DFT results

Calculations on a neutral Ta vacancy defect in TaPt2 (No. 71) (27-atom cell) with TM yield a near-Fermi-level density of states (DOS, window half-width ≈ 0.4 eV) of 0.558 states/eV per atom. Calculations on a neutral Nb-on-Mo antisite defect (site 3 of 3) in Nb6Mo5Pt (No. 12) (24-atom cell, from the pure elements) with HSE06 (remark: doubtful: it includes the strain energy of another functional's geometry) yield a ΔE_f of 0.17 eV. Calculations on Pd5Ag7Sn3Sb (Pm) with PBEsol yield a near-Fermi-level density of states (DOS, window half-width ≈ 0.4 eV) of 0.381 states/eV per atom. With r²SCAN, we obtain for a neutral Al vacancy (site 1 of 2) in LaY5Al4 (P4/mmm) (40-atom cell) a mean outward relaxation of the nearest neighbours around the defect of -0.069 Å and a largest displacement of a host atom of 0.113 Å. With r²SCAN, we obtain for a neutral N interstitial in MgTa2Pd9 (P4/mmm) (24-atom cell) a largest displacement of a host atom of 0.131 Å. With PBEsol, we obtain for the Hf2PtAu (001) surface (No. 11) (12.6 Å film) a specific surface energy of 1.80 J/m2. With HSEsol, we obtain for Na2UI6 (No. 148) a maximum site-projected spin moment of 2.053 μ_B. Calculations on the K2NaNbSe4 (100) surface (No. 121) (15.9 Å film) with HSE06 (remark: doubtful: the cells may differ in a second way, such as a distortion that only some of them made, so their differences needn't come from the stated change) yield an E_vac − E_CBM of 3.72 eV. With r²SCAN, we obtain for Mo5Ag (No. 10) a near-Fermi-level density of states (DOS, window half-width ≈ 0.2 eV) of 0.574 states/eV per atom. With r2SCAN+D3(BJ), we obtain for the FrVTe2 (001) surface (No. 15) (8.5 Å film) a magnetic moment of 0.50 μB/atom. With HSE06, we obtain for GdAgSi (No. 189) a magnetic moment of 2.35 μB/atom. Calculations on Ir incorporated on the Nb sublattice (6-fold site) in Nb3Si2 (No. 127) (1 in 18) with PET-OMat-S (machine-learned potential) yield a substitutional energy of 1.13 eV. Calculations on PdSn (P63/mmc) with r²SCAN yield a near-Fermi-level density of states (DOS, window half-width ≈ 0.2 eV) of 0.448 states/eV per atom and a mean carrier speed at the Fermi energy of 8.564 10⁵ m/s. With PET-MAD-S 1.6 (machine-learned potential), we obtain for the BaMgBiF (100) surface (No. 129) (11.6 Å film) a specific surface energy of 0.66 J/m2. With PBEsol, we obtain for Cr substituting for Mn in BaMnF4 (Cmc21) (1 in 4) (remark: not the ground state) a total magnetic moment per cell of 19 μ_B and a maximum site-projected spin moment of 4.301 μ_B. With PET-OMat-S (machine-learned potential), we obtain for CdPbAsP (Cc) a bulk elastic modulus of 45 GPa. Calculations on the (100) surface of Sc3PdO (I4/mcm) (12.1 Å film) with HISS yield a near-Fermi-level density of states (DOS, window half-width ≈ 0.2 eV) of 0.515 states/eV per atom. Calculations on a neutral O vacancy (2-fold site) in SnZnGe2O6 (R3) (40-atom cell, from the pure elements) with PBEsol (remark: doubtful: a label or description may not fit the structure that was computed) yield a ΔE_f of 2.43 eV. With vdW-DF3-opt1, we obtain for the (11-20) surface of Sc2O (P-3m1) (6.4 Å film) (remark: doubtful: it includes the strain energy of another functional's geometry) a specific surface energy of 1.45 J/m2. With HSE06, we obtain for the Ir2B3 (10-10) surface (No. 194) (10.7 Å film) a near-Fermi-level density of states (DOS, window half-width ≈ 0.2 eV) of 0.177 states/eV per atom. With HSE06, we obtain for Sc4PdZnGa2 (R-3m) a calculated band gap E_g of 0.00 eV. Calculations on a neutral Ta-on-Ru antisite defect in Ti3TaRu2 (No. 123) (24-atom cell) with OFR2 yield a near-Fermi-level density of states (DOS, window half-width ≈ 0.4 eV) of 0.830 states/eV per atom. With r2SCAN+SOC, we obtain for a neutral Nb vacancy defect (site 2 of 3) in Nb10Ge7 (No. 162) (34-atom cell) a near-Fermi-level density of states (DOS, window half-width ≈ 0.4 eV) of 0.516 states/eV per atom. With vdW-DF3-opt1, we obtain for a neutral Bi-on-Pd antisite defect (site 7 of 7) in Pd14CuBi (No. 38) (32-atom cell) a near-Fermi-level density of states (DOS, window half-width ≈ 0.4 eV) of 1.202 states/eV per atom. Calculations on Cl incorporated on the O sublattice in GaPOS3 (No. 1) (16.7% Cl) with r²SCAN yield a total magnetic moment per cell of 1 μ_B and a maximum site-projected spin moment of 0.256 μ_B. With vdW-DF3-opt2, we obtain for the Y2Te3 (001) surface (No. 70) (6.4 Å film) (remark: doubtful: it includes the strain energy of another functional's geometry) a specific surface energy of 0.54 J/m2. Calculations on a neutral B vacancy defect in KB2TaO6 (No. 31) (40-atom cell) with r²SCAN yield a mean outward relaxation of the nearest neighbours around the defect of -0.142 Å and a largest displacement of a host atom of 1.062 Å. As measured, CuTa2O6 (phase not stated) has a band gap of 2.4 eV. With PBE0, we obtain for CuTa2O6 (No. 44) (remark: doubtful) a calculated width of the largest electronic gap close to E_F of 3.950 eV. Calculations on the (10-10) surface of AuIn (P63/mmc) (3.7 Å film) with PBEsol yield a specific surface energy of 0.68 J/m2. Calculations on P incorporated on the O sublattice in Sr3CaIrO6 (No. 167) (1 in 24) with GW (G0W0@r2SCAN) yield a calculated width of the largest electronic gap close to E_F of 2.426 eV and a calculated electronic gap between occupied and empty levels of 0.902 eV. Calculations on the (110) surface of CoFe (Pm-3m) (9.9 Å film) with LDA (VWN) (remark: doubtful: it includes the strain energy of another functional's geometry) yield a specific surface energy of 2.82 J/m2. Calculations on the CaYPt2 (110) surface (No. 123) (9.8 Å film) with HSE06 yield a near-Fermi-level density of states (DOS, window half-width ≈ 0.2 eV) of 0.432 states/eV per atom.